Calculated properties

r2SCAN+rVV10 gives the etch step (*O)SiCl3 + HF(g) → *OH + SiCl3F(g) (HF breaking the last Si-O back bond; once the site has reacted with 2 HCl) on α-cristobalite SiO2(101) with 4.9 single silanols per nm² (1.63 nm² cell) a pre-reaction highest occupied energy level of the slab with respect to vacuum of -8.18 eV, an E<sub>LUMO</sub> − E<sub>vac</sub> of the slab before reaction of -1.56 eV, a highest occupied orbital energy ε<sub>HOMO</sub> of the slab relative to E<sub>vac</sub> (post-step, any volatile product removed) of -8.21 eV and an E<sub>LUMO</sub> of the reacted slab (E<sub>vac</sub> = 0, any gas product removed) of -1.53 eV.